- bare W(110) versus amorphous SiO2 with 4.1 OH per nm², initial uptake of HfI4 after the inhibitor trimethoxy(propyl)silane (100 Pa; a full layer wherever it stays), precursor at 10 Pa: transition-state theory on r2SCAN+rVV10 (no better than guessing on published processes) (remark: this method missed its lab check on sticking probabilities; first steps on ideal surfaces, not a film's selectivity; one patch of a glass that a learned potential made; the limits are for a further step that takes 1 s or no time; the reference surface relaxed to a lower form; the slab has a lower form; this approach missed its lab check on selectivity) log10 uptake-rate ratio, W(110) over SiO2, at 150 °C (lower bound) -4.2, upper limit of log10(R_W(110)/R_SiO2) for uptake at 150 °C -0.3